First-principles data

We ran r²SCAN on r²SCAN+rVV10 geometries on a surface Ti atom (bonded to 5 N, and to C of the adsorbate; level with the adsorbate-free surface's top heavy atom) beside intact adsorbed hexafluoroacetylacetone (enol) on bare TiN(100) (coverage 0.86 per nm²) (remark: at best metastable, as a reacted form is lower) and found that its ground-state q_Bader(Ti) is 1.87 e and its Bader charge of Ti with the core hole (hole charge included) is 1.50 e.